Simulation summary

Task: estimate the r2SCAN on r2SCAN+rVV10 geometries result for a surface C atom (bonded to 3 H, and to C of the adsorbate; 1.0 Å below the adsorbate-free surface's top heavy atom) beside reacted tBuCOOH (turned into C6H13O2 (with CH3 from the slab, on Si)) on a-SiO2 with 2.1 OSiMe3/nm² and 2.1 OH/nm² (θ = 0.69 nm⁻²) (remark: one small patch, and a learned potential made the glass; the surface is metastable, as it has a lower form; other products may be lower).
Answer: C Bader charge (ground state) 0.01 e and C Bader charge (core-hole state, incl. hole charge) -1.12 e